With HSE06, we obtain for alpha-BaHfP$_2$O$_8$ an average bond length from P to its 4 closest atoms of 1.529 Å.
With r2SCAN, we obtain for LaRuIrAsP (C222$_1$, orthorhombic) an average bond length from P to its 4 closest atoms of 2.317 Å.
Calculations on Zr$_3$Pd$_4$SbPAs$_2$ (Fmm2, orthorhombic) with HSE06 yield an average bond length from P to its 4 closest atoms of 2.556 Å.
With r2SCAN, we obtain for InGa2AlP2N2 (P2) an average bond length from P to its 4 closest atoms of 2.341 Å and an average bond length from N to its 4 closest atoms of 2.081 Å.
With r2SCAN, we obtain for MgBeSi$_2$As$_3$P (P1, triclinic) an average bond length from P to its 4 closest atoms of 2.313 Å.
With HSE06, we obtain for ordered Ga$_{0.4}$Al$_{0.6}$P (Cm, monoclinic) an average bond length from P to its 4 closest atoms of 2.367 Å.
Calculations on ordered CsRu$_2$As$_{0.5}$P$_{1.5}$ (Amm2, orthorhombic) with r2SCAN yield an average bond length from P to its 4 closest atoms of 2.293 Å.
Calculations on In2Ga6AsPBi6 (Imm2) with r2SCAN yield an average bond length from P to its 4 closest atoms of 2.536 Å.
With r2SCAN, we obtain for Sr2Pt8Sb5P7 (P1) an average bond length from P to its 4 closest atoms of 2.443 Å.
Calculations on In$_4$Ga$_2$SbP$_5$ (C2, monoclinic) with r2SCAN yield an average bond length from P to its 4 closest atoms of 2.510 Å and an average bond length from Sb to its 4 closest atoms of 2.708 Å.
Calculations on Fe4As4SbP3 (Cm) with r2SCAN yield an average bond length from P to its 4 closest atoms of 2.326 Å and an average bond length from Sb to its 4 closest atoms of 2.495 Å.
With PBEsol, we obtain for Rb2Be8AsP5 (P2/m) an average bond length from P to its 4 closest atoms of 2.184 Å and an average bond length from As to its 4 closest atoms of 2.347 Å.